DFT results

compound	system	method	remark	r‡(Al–N) for the reacting atoms [angstrom]	r‡(Al–Cu) for the reacting atoms [angstrom]	r‡(N–Cu) for the reacting atoms [angstrom]
bare Cu(111) surface	reaction AlH3(NMe3) → AlH3* + NMe3* (AlH3(NMe3) = trihydrido(trimethylamine)aluminium) at a full inhibitor layer of butanethiol (bound by BuSH → C4H9S* + ½ H2; 6.1 per nm²), supercell area of 1.48 nm²	r2SCAN+rVV10	an unconfirmed saddle; includes a rearrangement of the surface; other bonds change too; the inhibitors move aside, over an unknown barrier	2.52	3.54	5.00